{"formula": "Ca2CdO3", "sg": "Immm", "xc": "DFT (r2SCAN)", "lattice constant a [Å]": 3.244, "unit-cell edge length b [Å]": 4.079, "c-axis length [Å]": 12.99, "theoretical density [g/cm^3]": 4.647, "mean NN distance [Å]": 2.161, "mean nearest-neighbour (NN) distance of cadmium for a coordination number of 4 [Å]": 2.134}
{"formula": "beta-HgI2", "xc": "r2SCAN+D3(BJ)", "lowest zone-center optical phonon frequency (negative if imaginary) [cm⁻¹]": 11.55}
{"formula": "CaAl2C2", "sg": "P-3m1", "xc": "DFT (LDA)", "hole effective mass mh* harmonically averaged over directions [m_0]": 0.486}
{"formula": "MnPtF6", "sg": "R-3", "case": "+3% uniaxial strain along [11-20], other dimensions held", "xc": "DFT-PBEsol", "highest phonon frequency at q = 0 for the cell used in the calculation [cm⁻¹]": 545.5, "maximum atom-resolved spin moment [μB]": 3.902, "E_strained − E_unstrained [meV per atom]": 1.744, "σ (uniaxial, tension positive) [GPa]": 1.352}